Calculated properties

formula & symmetry & system & method & result \\
\hline
BiSF & Pnma & sheet, 2 layers & HSE06+D3(BJ) & computed band gap 2.90 eV \\
Ta$_{5}$Nb$_{2}$C$_{7}$ & #166 & B-for-C substitution (site 2 of 4), 14.3% B & HISS & density of states within about 0.4 eV of the Fermi level 0.253 states/eV per atom \\